compound, theory, result
RuSe₂(100) on a MgAl₂O₄(100) substrate, r2SCAN+rVV10 with HSE06 band edges, ΔEv (RuSe₂ relative to MgAl₂O₄) 3.02 eV; ΔEc (RuSe₂ relative to MgAl₂O₄) -3.03 eV
"KO(110) on a SnO₂(110) substrate, coincidence cell 4", r2SCAN+rVV10 with HSE06 band edges, ΔEv (KO relative to SnO₂) 1.59 eV; ΔEc (KO relative to SnO₂) 2.97 eV